Simulation summary

At the HISS+SOC level, orthorhombic Ti4C3Si in Pmm2, orthorhombic shows an atomic volume of 12 Å³/atom.
At the r²SCAN level, cubic FeGa in Pm-3m, cubic shows a volumetric mass density of 8.210 g/cm3, an average nearest-neighbor distance ⟨dNN⟩ of 2.546 Å, an a of 2.939 Å and an avg. NN distance at the Fe site (8 neighbors) of 2.546 Å.
At the PET-OMat-S (machine-learned potential) level, tetragonal Nb8Cu in I4/mmm, tetragonal shows a formation energy per atom of 0.0 eV per atom.
According to HISS, tetragonal Ga4AlAs5 in I-4, tetragonal (remark: without LO-TO splitting) has a top zone-centre optical mode of 363 cm-1.
According to PET-MAD-S 1.6 (machine-learned potential), tetragonal Mo6IrAl in P4/mmm, tetragonal has a bulk modulus K of 203 GPa.
At the rev-vdW-DF2 level, hexagonal zinc telluride in P63mc, hexagonal (-1.2% (10-10) biaxial strain) shows a strain energy of 2.197 meV/atom and a mean biaxial stress (tension positive) of -1.048 GPa.
According to GGA-PBEsol, trigonal HfW2SiC4 in P3m1, trigonal has a density of states within about 0.2 eV of the Fermi energy of 0.228 states/eV per atom, a polycrystalline shear modulus in the Voigt-Reuss-Hill approximation of 48.57 GPa, an E_VRH of 135.5 GPa, a C11 of 294.1 GPa, a C12 of 178.5 GPa and a C13 of 181.2 GPa.
According to PBEsol+D3, rhombohedral MgPb5ZnTe7 in R3m, rhombohedral has an average electron effective mass of 0.53 m₀.